First-principles data

Q: What does DFT (r2SCAN) give for the (010) GeSe2O6 surface (P21/c) (terminated by O over O, Se, O and Ge, from the bulk band edges)?
A: The electron affinity (EA) is 4.82 eV.

Task: estimate the r²SCAN+rVV10 result for the (152) ordered ZnTe0.8S0.2 surface (Imm2) (terminated by Zn over Zn3Te4S, from the bulk band edges).
Answer: electron affinity (EA) 3.81 eV

Task: estimate the DFT (r2SCAN) result for the (110) SnCaF6 surface (Fm-3m) (terminated by 2 F over CaSnF2, from the bulk band edges).
Answer: electron affinity (EA) 3.76 eV

Q: What does r²SCAN+rVV10 give for the (102) InSbS3 surface (Pnma) (terminated by S over InSbS, from the bulk band edges)?
A: The electron affinity (EA) is 4.61 eV.

Q: What does hybrid DFT (HSE06) give for the (102) surface of LaAsTe (Pnma) (ending in half a plane of As over As, from the bulk band edges)?
A: The electron affinity (EA) is 4.73 eV.

Task: estimate the hybrid DFT (HSE06) result for the (10-1) CuAs2 surface (P21/c) (terminated by Cu over As, from the bulk band edges).
Answer: electron affinity (EA) 3.98 eV

Q: What does hybrid DFT (HSE06) give for the (101) In2Ba3P4 surface (C2/c) (terminated by In over P, from the bulk band edges)?
A: The electron affinity (EA) is 1.96 eV.

Task: estimate the r²SCAN+rVV10 result for the (001) ordered Rb0.5Li0.5Br surface (Cmcm) (terminated by half a plane of Br over RbLiBr, from the bulk band edges).
Answer: electron affinity (EA) 2.42 eV

Task: estimate the hybrid DFT (HSE06) result for the (100) ZrPbO3 surface (Amm2) (terminated by ZrO2 over PbO, from the bulk band edges).
Answer: electron affinity (EA) 1.49 eV

Q: What does hybrid DFT (HSE06) give for the (100) V3Ga2MgO8 surface (C2/m) (terminated by Ga over V2O4, from the bulk band edges)?
A: The electron affinity (EA) is 3.13 eV.

Task: estimate the hybrid DFT (HSE06) result for the (011) C10H18O4Sn2 surface (P-1) (terminated by 2 H over H (out of H2C2O), C (out of H2C2), C (out of H2C), half a plane of H, SnH2, half a plane of H, H, 2 H (out of H2C), H2C (out of H2C2), HC2O (out of H2C2O), H and HO, from the bulk band edges).
Answer: electron affinity (EA) 1.06 eV

Task: estimate the DFT (r2SCAN) result for the (001) GaCd2AgS4 surface (I-42m) (terminated by half a plane of Cd over 2 S, from the bulk band edges).
Answer: electron affinity (EA) 4.15 eV

Q: What does hybrid DFT (HSE06) give for the (011) surface of Cu2ZrF8 (I222) (ending in F over CuF, from the bulk band edges)?
A: The electron affinity (EA) is 6.26 eV.

Task: estimate the DFT (r2SCAN) result for the (101) chalcopyrite-type FeAgS2 surface (terminated by half a plane of S over Fe, from the bulk band edges).
Answer: electron affinity (EA) 5.68 eV

Task: estimate the DFT (r2SCAN) result for the (010) ScBiO4 surface (P2/c) (terminated by 2 O over Sc, from the bulk band edges).
Answer: electron affinity (EA) 6.01 eV

Q: What does hybrid DFT (HSE06) give for the (01-1) C14H6K2O18Tb2 surface (P-1) (terminated by H (out of HO) over half a plane of H, K, O, O (out of HO) and H, from the bulk band edges) (remark: 4f levels left out)?
A: The electron affinity (EA) is 2.13 eV.